r²SCAN predicts that A15 Nb3Te (remark: without LO-TO splitting) has a highest-frequency Γ mode without LO–TO splitting of 267 cm⁻¹.
HSE06 predicts that cobalt carbide (Co2C) (space group Pnnm) (+2.4% uniaxial strain parallel to [100]) (remark: without LO-TO splitting) has a highest-frequency Γ mode without LO–TO splitting of 665 cm⁻¹.
PET-MAD-S 1.6 (machine-learned potential) predicts that Cl3I3Lu2 (space group P-6) (remark: without LO-TO splitting) has a highest-frequency Γ mode without LO–TO splitting of 283 cm⁻¹.
GGA-PBEsol gives calcium scandium selenide (CaScSe2) (space group P4/mmm) (remark: without LO-TO splitting) a highest-frequency Γ mode without LO–TO splitting of 266 cm⁻¹.
GGA-PBEsol predicts that Rb2TeBr6 (space group I4/m) (remark: without LO-TO splitting) has a highest-frequency Γ mode without LO–TO splitting of 194 cm⁻¹.
SevenNet-0 (machine-learned potential) predicts that tungsten indium oxide (WInO4) (space group P21/c) (-1.2% uniaxial strain parallel to [100]) (remark: without LO-TO splitting) has a highest-frequency Γ mode without LO–TO splitting of 687 cm⁻¹.
SevenNet-l3i5 (machine-learned potential) predicts that MgLu3Y2 (space group P4/mmm) (remark: without LO-TO splitting) has a highest-frequency Γ mode without LO–TO splitting of 169 cm⁻¹.
HSE12s gives Zr2VAl3 intermetallic (space group R-3m) (remark: doubtful; without LO-TO splitting) a highest-frequency Γ mode without LO–TO splitting of 456 cm⁻¹.
MACE-MPA-0 (machine-learned potential) gives CrSi2-type Ge2Ta (shear strain of +0.75% between the [0001] and [1-100] directions) (remark: without LO-TO splitting) a highest-frequency Γ mode without LO–TO splitting of 238 cm⁻¹.
rVV10 gives PtSSe (space group P3m1) (at 2 GPa) (remark: without LO-TO splitting) a highest-frequency Γ mode without LO–TO splitting of 306 cm⁻¹.
GGA-PBEsol predicts that silver copper gallium oxide (AgCuGa2O4) (space group P-6m2) (at p = 4.5 GPa) (remark: without LO-TO splitting) has a highest-frequency Γ mode without LO–TO splitting of 750 cm⁻¹.
PET-MAD-S 1.6 (machine-learned potential) predicts that AgPdSn2 intermetallic (space group P4/mmm) (remark: without LO-TO splitting) has a highest-frequency Γ mode without LO–TO splitting of 118 cm⁻¹.
GGA-PBEsol gives AsC2SnZr4 (space group P-6m2) (remark: without LO-TO splitting) a highest-frequency Γ mode without LO–TO splitting of 549 cm⁻¹.
HSE06 gives CCuNb2S2 (space group P3m1) (remark: without LO-TO splitting) a highest-frequency Γ mode without LO–TO splitting of 646 cm⁻¹.
HSE06 gives A15 V3Sn (space group Pm-3n) (-0.5% uniaxial strain along [110]) (remark: without LO-TO splitting) a highest-frequency Γ mode without LO–TO splitting of 270 cm⁻¹.
HSE06 predicts that Nb4Co3Ir intermetallic (space group I4/mmm) (-1.5% uniaxial strain parallel to [110]) (remark: without LO-TO splitting) has a highest-frequency Γ mode without LO–TO splitting of 276 cm⁻¹.